LaNiSi2, (11-20)-oriented film, about 8 Å thick (on the ordered crystal's own axes), with Y for the outermost La; GGA-PBEsol; calculated VBM–CBM gap 0.0 eV
Mn2Fe2Co(010) surface [Fmmm], 5.9 Å film; HSE06; calculated VBM–CBM gap 0.0 eV
CaMnCl6 [C2], 2D sheet, 2 layers; HISS; calculated VBM–CBM gap 2.7 eV
Cu7Zn2, (10-10)-oriented film, about 12 Å thick; r²SCAN; calculated VBM–CBM gap 0.0 eV